DFT results

Crystal; Case; Theory; Remark; Initial-state O 1s binding energy relative to the average for oxygen in the defect-free film [eV]; Initial-state O 1s core-level shift (CLS) from the same atom's binding energy in the pristine structure [eV]
amorphous-phase InGaZnO4; "O atom (of a hydroxyl; neighbours Ga at 1.91 Å (which has 4 O), In at 2.21 Å (6 O); H at 0.974 Å; 0.97 Å from the defect) at interstitial H (charge -1; as a hydroxyl; nearest metals Ga at 2.5 Å, Ga at 2.7 Å, In at 2.7 Å, Zn at 2.7 Å and Ga at 2.8 Å)"; r2SCAN meta-GGA; "not checked against measurements; a learned potential made the glass; it may ionize in a larger cell; metals trap two of the electrons, and in HSE06 such forms are almost never as stable as charge +1; includes a lasting rearrangement of the glass; without the cell's charged background, about 0.2 eV higher per unit of positive charge; with the core hole its sign may differ"; 0.93; 0.69